Calculated properties

Task: estimate the DFT (PBE) result for ordered Al0.5Sc0.5N (space group C2/m, no. 12).
Answer: mean distance between the aluminum site and the 6 closest atoms 2.125 Å